DFT results

Tricarbonyl(trimethylenemethane)ruthenium adsorbed on a full inhibitor layer of methanethiol (bound by MeSH → CH3S* + ½ H2; 6.3 per nm²) on clean Ru(0001) (lateral cell area 1.57 nm², under 10 Pa of gas) was studied in transition-state theory on r2SCAN+rVV10 (remark: not checked against measurements; with estimated vibrations), where its log10 θ_mol,eq (fractional, non-reactive) at 250 °C equals -9.0.
The reaction Si-C + NH3 → Si-NH2 + H-C of one molecule with one Si-C bond in amorphous organosilicate dielectric (SiCOH) with a CH₂ bridge fraction of 0.25 (model composition Si₃₂C₁₆O₄₈H₃₂) (scissile bond of 1.88 Å chosen to give a low-energy transition structure, attacked Si center bearing 1 O and 3 C, departing C bearing 2 H and 2 Si, angled 103°, 112° and 120° from that bond) was studied in transition-state theory on r2SCAN+rVV10 (remark: not checked against measurements; the glass is a bond-switching model; no tunnelling or back reaction), where its pre-exponential factor including the ZPE term at 25 °C (log10 of the value in s⁻¹) equals 14.4, its log10 of the reaction rate constant k in s⁻¹ at 400 °C, starting from the molecular precursor state beside the bond equals 8.0, its decadic logarithm of the rate in s⁻¹, normalised per bond, with the dissolved molecules in equilibrium with 1 bar of gas at 400 °C equals -6.7, its pre-exponential factor including the ZPE term at 400 °C (log10 of the value in s⁻¹) equals 13.7, its log10 of the reaction rate constant k in s⁻¹ at 900 °C, starting from the molecular precursor state beside the bond equals 10.2 and its decadic logarithm of the rate in s⁻¹, normalised per bond, with the dissolved molecules in equilibrium with 1 bar of gas at 900 °C equals -1.5.
a single Pb adatom on freestanding graphene with a divacancy passivated by 4 H atoms, one per edge atom (in the ground-state configuration) was studied in r2SCAN+rVV10, where its normal distance to the central plane of the 2D layer equals 1.52 Å, its QB(Pb) equals 0.85 e, its Hirshfeld magnetic moment of Pb equals 0.00 Bohr magnetons, its total magnetic moment equals 0 Bohr magnetons and its nearest-neighbour Pb–C distance equals 2.60 Å.
an unsupported 6-cation-layer HfO₂ (101) slab cleaved from the tetragonal P42/nmc phase (Be one cation layer below the outermost, 1 Be-for-Hf substitution and 1 missing O per 45 Å² cell, nothing adsorbed, axes of the 3.6 × 3.6 × 5.2 Å cell) was studied in r2SCAN+rVV10 (remark: not checked against measurements; the doped film is only metastable), where its ⟨ECoN⟩ of Be equals 4.0, its average bond length d_avg at the Be site equals 1.682 Å, its mean QTAIM charge of Be equals 1.74 e, its shortest Be–vacancy distance d(Be–V_O) equals 3.72 Å and its mean bond-vector change far from the dopant atoms equals 0.04 Å.
an isolated Pt adatom on Ta(110) was studied in r2SCAN+rVV10 (remark: this method missed its lab check on barriers), where its activation energy for adatom hopping along the easiest direction equals 0.666 eV.
A Ga atom (neighbours O at 1.82, 1.83, 1.84 and 1.88 Å; nearest metal Ga at 3.03 Å; 3.05 Å from the defect) at interstitial H (charge 0; as H on metal; nearest metals Ga at 2.1 Å, Ga at 2.1 Å, Ga at 2.6 Å, Ga at 3.0 Å and Ga at 3.1 Å) in indium gallium oxide (amorphous, 1 In per 5 Ga) was studied in HSE06 on r2SCAN geometries (remark: a learned potential made the glass; this form is never the stable one in HSE06), where its s-projected atomic spin population (PAW sphere) equals -0.001 electrons, its spin-up minus spin-down p occupancy of the atom's PAW sphere equals -0.001 electrons and its spin-up minus spin-down d occupation in the atom's PAW sphere equals 0.001 electrons.
the reaction IrCp(CO)2(g) + 1/2 chd(g) → Ir(s) + 1/2 C6H6(g) + CpH(g) + 2 CO(g) (chd: 1,3-cyclohexadiene) was studied in optB88-vdW//rev-vdW-DF2 (remark: this method missed its lab check, putting depositions too far uphill), where its reaction energy (electronic) equals 1.00 eV, its free energy of reaction, ΔGr, at 200 °C and a partial pressure of 1 bar for each gas equals -0.49 eV, its free energy of reaction, ΔGr, at 300 °C and a partial pressure of 1 bar for each gas equals -0.77 eV and its free energy of reaction, ΔGr, at 400 °C and a partial pressure of 1 bar for each gas equals -1.05 eV.
Within ωB97X-D3(BJ), gaseous MoSF3⁺ (singlet, cation of: trifluorosulfidomolybdenum) is found to have a distance between Mo and S of 2.017 Å, a Mo–F distance (center to ligand) of 1.780 Å, a F–Mo–F angle of 113 degrees and a ∠F–Mo–S of 106 degrees.